First-principles data

* W3TeSe5(001) slab in Cmc21: r2SCAN+rVV10 surface energy 0.2 J/m²
* Sn5Te6 in P-1, H_i defect: r2SCAN binding energy of one added H atom -0.38 eV, volume that one added H atom takes up 42.5 Å³, change of the cell's net moment with one H atom added 0.00 μB